Computed values

Ru (#194), (0001) cleavage through a layer of substitutional Fe on Ru sites, iron sheet concentration 3.95/nm², equivalent to 1 in every 4 primitive planar cells, neutral supercell, split at an interlayer distance of 2.13 Å | r2SCAN meta-GGA (remark: not checked against measurements) | change in work of separation per Fe solute atom vs. the undoped crystal, without surface relaxation: -0.55 eV | critical cleavage stress σc for rigid separation: 37.2 GPa | relative change in peak traction with respect to the pure crystal: -6.1 %